Computed values

Crystal, Symmetry, Method, ΔE_f [eV per atom]
tetragonal MnCr4V5, P4/mmm, r²SCAN, 0.0
Sr3Ca12Y, P4/mmm, r²SCAN, 0.0
monoclinic Ga3Rh2Sc2Ge, Cm, r²SCAN, -0.8
monoclinic Sc6As3SeS2, C2/m, r²SCAN, -1.8
tetragonal In2Pt9V, P4/mmm, r²SCAN, -0.5
monoclinic NbMnS4, P2/m, r2SCAN+rVV10, -0.9
hexagonal GaMg3, P6_3/mmc, r²SCAN, -0.1
hexagonal lanthanum magnesium hexaluminate (LaMgAl11O19), P6_3mc, r²SCAN, -3.4
C10H11N3O3, Cc, r2SCAN+rVV10, -0.2
orthorhombic In2ZnCa2, Amm2, r²SCAN, -0.4
orthorhombic Na2CsCl3, Immm, r2SCAN+rVV10, -2.2
hexagonal AuCuY2Si2, P-6m2, r²SCAN, -0.8
monoclinic Ni2Zr2As3, C2/m, r²SCAN, -0.9
monoclinic RhLa4PSe2, P2/m, r2SCAN+rVV10, -1.8
monoclinic Ga3Ta2Sc4C3, C2/c, r²SCAN, -0.7
monoclinic Ga4Pd2Zr3, C2/m, r²SCAN, -0.7
CaRhIrGa2, P4/nmm, r²SCAN, -0.7
monoclinic Zr2Hf3CaN6, C2/m, r²SCAN, -1.9
monoclinic NiNbZr, P2_1/m, r²SCAN, -0.2
tetragonal InPt6Ge, P4/mmm, r²SCAN, -0.3
tetragonal Pt9TiMg2, P4/mmm, r²SCAN, -0.8
tetragonal Au4HfSc, P4/mmm, r²SCAN, -0.8
trigonal Al4EuBaO8, P-31m, r²SCAN, -3.3
tetragonal Rh4WMg3, I4/mmm, r²SCAN, -0.5